DFT results

1. trigonal Ti8ScLa7Sb8O48 [No. 149]: r²SCANh calculated density 5.51 g/cc, E_compound − E_competing phases 27 meV per atom
2. zircon-type hafnium(IV) silicate, (1 0 0) slab: DFT (r2SCAN) H2O adsorption energy (ΔE_ads) at a cationic metal or metalloid center -1.11 eV, CO adsorption energy (ΔE_ads) at a cationic metal or metalloid center -0.50 eV, CO adsorption energy minus H2O adsorption energy on a metal/metalloid cation 0.61 eV